Simulation summary

[MACE-MPA-0 (machine-learned potential)] Zr3Zn3N (Fd-3m), Au-on-Zn substitution (12-fold site), 1 of 12 replaced: ΔE_sub = -0.52 eV
[r2SCAN+rVV10] ordered SnS1.5Te0.5 (Pm), Ge-on-Sn substitution (site 2 of 4), 1 of 8 replaced: ΔE_sub = 1.10 eV
[r²SCAN] IrPd5 (P-6m2), Pt-on-Pd substitution (site 2 of 3), 1 of 45 replaced: ΔE_sub = -0.08 eV
[mBEEF] Mg2CdTe3 (Cc), P substituting for Te (site 1 of 3), 1 in 18 (remark: doubtful: it includes the strain energy of another functional's geometry): ΔE_sub = 2.23 eV
[r2SCAN+D3(BJ)] In6GaPAs6 (Imm2), Sn-on-In substitution (site 4 of 6), 1 of 12 replaced: ΔE_sub = 1.26 eV
[r²SCAN] MgNb4O10 (P1), Ti-on-Nb substitution (site 4 of 4), 1 of 8 replaced: ΔE_sub = -1.16 eV
[rev-vdW-DF2] Ga5AlAs4Sb2 (P3m1), Te substituting for Sb (next to 4 Ga), 1 in 8 (remark: doubtful: it includes the strain energy of another functional's geometry): ΔE_sub = -0.34 eV
[r²SCAN] WCrCo2 (P4/mmm), Ta substituting for W, 1 in 8: ΔE_sub = -0.38 eV
[HSE06] Pt2NiCuAl6 (Cm), Au-on-Pt substitution (next to 8 Al, 2 Cu and 1 Pt), 1 of 6 replaced: ΔE_sub = 2.07 eV
[r²SCAN] TaNbCN (P3m1), Cl-on-N substitution (site 3 of 3), 1 of 12 replaced: ΔE_sub = 4.88 eV
[PET-OMat-S (machine-learned potential)] γ-indium monoselenide (R3m), Ni-on-In substitution (site 2 of 2), 1 of 14 replaced (remark: doubtful: it includes the strain energy of another functional's geometry): ΔE_sub = 1.78 eV
[MACE-MPA-0 (machine-learned potential)] ordered PbSe0.25Te0.75 (Pmmm), Sb-on-Pb substitution (site 2 of 3), 1 of 16 replaced: ΔE_sub = 0.90 eV
[PBEsol] pyrite-type GeN2 (Pa-3), Sn substituting for Ge, 1 in 8: ΔE_sub = 1.19 eV
[r²SCAN] BaIn4Ga3 (P4/mmm), Sr-on-Ba substitution, 1 of 4 replaced: ΔE_sub = 0.51 eV
[PBEsol] calcium orthostannate (Pbam), Ta-on-Sn substitution, 1 of 4 replaced: ΔE_sub = -2.94 eV
[PBEsol] ZnGa4GeN6 (Cm), Si-on-Ga substitution (site 1 of 2), 1 of 12 replaced: ΔE_sub = 0.25 eV